Calculated properties

Task: estimate the r2SCAN with semicore states result for the 48 Ga atoms in a-GaZnO (Ga:Zn = 2:1) (sample 4, generated by quenching, no defect introduced) (remark: such values missed their lab check; a learned potential made the glass).
Answer: overall mean magnitude of the ⁷¹Ga NMR quadrupolar coupling C_Q 18.2 MHz, average absolute ⁷¹Ga NQCC (C_Q) across the 39 sites bonded to 4 O atoms 19.2 MHz and average absolute ⁷¹Ga NQCC (C_Q) across the 9 sites bonded to 5 O atoms 13.9 MHz